We ran RPBE on O transport along the Σ9 (114) symmetric [1-10]-tilt grain boundary in face-centered cubic Cu (remark: the same calculation in r2SCAN missed its lab check) and found that its interstitial O migration energy along [1-10] is 0.37 eV and its interstitial O migration energy along [22-1] is 0.90 eV. We ran PBEsol on oxygen diffusion in the Ir lattice (remark: the same calculation in r2SCAN missed its lab check) and found that its migration barrier of interstitial O is 2.35 eV.